{"compound": "orthorhombic As₂Ca₂Ge", "space_group": "Cmc2₁", "method": "MACE-MPA-0 (machine-learned potential)", "formation energy per atom [eV/atom]": -0.8}
{"compound": "monoclinic MoS₁₀Sn₄", "space_group": "C2/m", "method": "rVV10", "formation energy per atom [eV/atom]": -0.5}
{"compound": "tetragonal Ag₄AlMg₃", "space_group": "I4/mmm", "method": "HSE06", "formation energy per atom [eV/atom]": -0.2}
{"compound": "Sc3Fe2RuSi3", "space_group": "Amm2", "method": "r2SCAN", "remark": "doubtful: it relaxed to a cell whose proportions differ from the given one's by over 8%", "formation energy per atom [eV/atom]": -0.7}
{"compound": "monoclinic Cl₂O₂Pb₂Sr", "space_group": "C2/m", "method": "rVV10", "formation energy per atom [eV/atom]": -1.9}
{"compound": "monoclinic S₂Sb₆Se₂Te₅", "space_group": "C2/m", "system": "sheet, 1 layer", "method": "rVV10", "formation energy per atom [eV/atom]": -0.1}
{"compound": "Ba2Ga2O5", "space_group": "C2/m", "method": "HSE06", "formation energy per atom [eV/atom]": -2.3}
{"compound": "orthorhombic AsCdPSn", "space_group": "I2₁2₁2₁", "method": "MS-PBEl", "formation energy per atom [eV/atom]": -0.1}